compound	space group	case	theory	result
La3AlO	Cmcm	Y substitutional on La (15-fold site), 1 out of 18	PBEsol	substitution energy -0.27 eV
HfZrRuCo(110)	F-43m	4.5 Å thin film	EV93	net moment 0.01 μB per atom